Simulation summary

- amorphous phase of In-Ga-Zn-O with 2:2:1 cation stoichiometry, O atom (neighbours Zn at 1.89 Å (which has 4 O), In at 2.03 Å (5 O), In at 2.17 Å (6 O)), sample 6, generated by quenching, no defect introduced, smeared by 1 eV, energy axis anchored to the peak position measured for ZnO: r2SCAN with a full core hole (remark: not checked against measurements; a learned potential made the glass) peak absorption cross section at the oxygen K edge (1st peak out of 3) 0.78 Mb, maximum cross-section σ$_{max}$ of O K-edge absorption peak 2 of 3 1.02 Mb, maximum cross-section of the 3rd of 3 peaks in the O K-edge absorption spectrum 0.44 Mb
- β-Ga$_{2}$O$_{3}$, S–Be complex (S$_\text{O}$–Be$_\text{Ga}$), charge 0, spin 1/2, on the Ga site with 4 O at a mean 1.84 Å and the O site with 3 Ga at a mean 1.91 Å, about Cs symmetry, nucleus: S with 1 Be at 2.17 Å and 2 Ga at 2.32 Å, part of the defect and with the most spin: r2SCAN on HSE06 geometries (remark: this charge is never the stable one) ³³S nuclear quadrupole coupling constant -33.4 MHz, integrated spin magnetization in the atom's Voronoi volume 0.685 electrons
- amorphous In-Ga oxide (In:Ga = 2:1), O atom (bonded to 2 In and 1 Ga; 2.29 Å from the defect) at interstitial H (charge +1; as a hydroxyl; nearest metals In at 2.4 Å, In at 2.4 Å, In at 2.7 Å, Ga at 2.7 Å and Ga at 2.9 Å): LAK on r2SCAN geometries (remark: such values missed their lab check; a learned potential made the glass) C_Q (e²qQ/h) of ¹⁷O 5.59 MHz
- non-crystalline InGaZnO$_{4}$ formed by cooling at 270 kelvin per picosecond, Zn atom (bonded to 4 O; to 5 O without the defect; 3.92 Å from the defect) at an O vacancy (charge +2; the missing O was bonded to 1 In, 1 Ga and 1 Zn; nearest metals Zn at 1.9 Å, In at 2.2 Å, Zn at 2.5 Å, Ga at 3.1 Å and Zn at 3.4 Å): LAK on r2SCAN geometries (remark: such values missed their lab check; a learned potential made the glass; includes a lasting rearrangement of the glass) QCC C_Q for Zn-67 27.5 MHz
- added nitrogen atom in amorphous Ru$_{72}$B$_{28}$, average over simulation cells, zero-point energy not included: PBEsol on rescaled r2SCAN geometries (remark: not checked against measurements; a most stable site has a host atom moved to another place, and a lower one may have been missed; an unconverged hop may be higher; for H in metallic glasses such barriers are mostly above the measured ones; a learned potential made the glass) diffusion energy barrier 1.62 eV
- amorphous phase of In-Ga-Zn-O with 5:1:6 cation stoichiometry, In atom (bonded to 6 O; 3.36 Å from the defect) at interstitial H (charge -1; as H on metal; nearest metals Zn at 1.6 Å, Zn at 1.7 Å, In at 3.1 Å, In at 3.4 Å and Zn at 3.4 Å): HSE06 on r2SCAN geometries (remark: such values missed their lab check, which had only other elements; a learned potential made the glass; usually not the lowest form at this charge; includes a lasting rearrangement of the glass) ¹¹⁵In C_Q -199 MHz
- 4H-SiC(000$\bar{1}$)–H (one H per topmost C) after I substitution at 9.2 sites per nm², reaction H(surface) + 1/2 I2(g) → I(surface) + 1/2 H2(g), 0.98 nm^2 surface supercell: r2SCAN+rVV10 (remark: this method missed its lab check on metals; on the hexagonally stacked one of this polytype's two terraces; this coverage is unstable against its neighbours, or a lower structure was missed) mean energy of reaction for building up this coverage from zero 1.64 eV
- amorphous SiO$_{2}$ with 4.1 OH groups/nm², intact adsorbed WCl6, surface coverage 0.69 nm⁻²: r2SCAN on r2SCAN+rVV10 geometries (remark: one small patch, and a learned potential made the glass; the surface is metastable, as it has a lower form) change in the vacuum energy level from the adsorbate-free to the adsorbate-covered surface -0.07 eV
- rutile TiO$_{2}$ (space group P4$_{2}$/mnm), Co-for-Ti substitution (Co$_\text{Ti}$), charge -2, spin 3/2, about D2h symmetry: r2SCAN on HSE06 geometries net spin magnetization summed over all Co sites 2.64 electrons, net spin magnetization summed over all O sites 0.26 electrons, net spin magnetization summed over all Ti sites 0.10 electrons
- ordered Hf$_{0.5}$Zr$_{0.5}$O$_{2}$ (space group Pc), W–Ga complex (W$_\text{Hf}$–Ga$_\text{Hf}$), polar orthorhombic phase, Hf and Zr in alternate (001) planes, charge 0, spin 1/2, about C1 symmetry, nucleus: O with 1 W at 1.94 Å, 1 Hf at 2.22 Å and 1 Zr at 2.22 Å, 1.94 Å from the atom with the most spin: r2SCAN on HSE06 geometries (remark: in a test radical the isotropic part was over 25% off the all-electron value) isotropic hyperfine parameter a for ¹⁷O -4.96 MHz, ¹⁷O anisotropic HFCC A$_{aniso}$ (A∥ = A$_{iso}$ + 2A_aniso) -8.63 MHz
- the product complex of the gas-phase protolysis TiH3I + H2 → TiH4 + HI, singlet: ωB97X-D3(BJ) hydrogen–iodine distance for the bond that the reaction forms 1.62 angstrom, Mayer bond order of the new H–I bond made by the reaction 0.95
- O_i in a-In-Ga-Zn-O (In:Ga:Zn = 2:1:2), site hosting a peroxide anion at net defect charge 0, cation–O distances 1.95 Å (Zn) and 2.14 Å (In) for one atom, 2.17 and 2.34 Å (both In) for the other, electron chemical potential at the CBM, ½O$_{2}$ reference state: DD-PBE0 (remark: a learned potential made the glass; not checked against measurements, and a related check on crystals missed; a single hole may be bound too weakly; one site in one model) energy of formation for charge state -1 0.29 eV
- MoC (space group P-6m2), Be on C's site: RPBE on r2SCAN geometries (remark: not checked against measurements) Be impurity formation energy, referenced to bulk Be and diamond 2.93 eV
- bixbyite In$_{2}$O$_{3}$ (space group Ia$\bar{3}$), vacancy–Zn complex (V$_\text{In}$–Zn$_\text{In}$), at In sites with 6 O neighbors (average 2.18 Å) and 6 O neighbors (average 2.19 Å), spin moment 4 μB in the +2 charge state and 3 μB in the +1 charge state: DD-r2SCAN (remark: the same atoms are lower as another defect; the spin is unsure) mass-weighted atomic displacement between the relaxed +2 and +1 charge states 3.07 amu^½ Å, maximum ionic displacement between the +2 and +1 charge states 0.17 angstrom
- interstitial H near the interfaces of Hf$_{0.5}$Zr$_{0.5}$O$_{2}$ on an interfacial SiO$_{2}$ layer on Si(001), 0.6 Å into the amorphous SiO2 from interface 2, the first interface of SiO2 with Hf0.5Zr0.5O2, bonded to 1 O at charge +1, bonded to 1 Hf at charge -1, Fermi level at the VBM of Si, against H2 molecules: HISS (remark: one site in one model; not checked against measurements) formation energy for a defect charge of +1 -0.46 eV
- reaction of aqueous OH⁻ with the SiF$_{3}$–AsH$_{2}$ cluster (As-doped Si model) breaking the Si–As bond, 3 added explicit waters, c(etchant) = 1 mol/L, along the associative path: ωB97M-V/SMD//B3LYP-D4 (remark: this method missed its lab check; in ωB97M-V/SMD it lies below a neighboring minimum, so is no barrier from that side) TS3 free energy referenced to the free reactants (H transfer, 25 °C) -28.6 kJ mol⁻¹, ΔG(isolated reactants → H-transfer TS4) at 25 °C -20.9 kJ mol⁻¹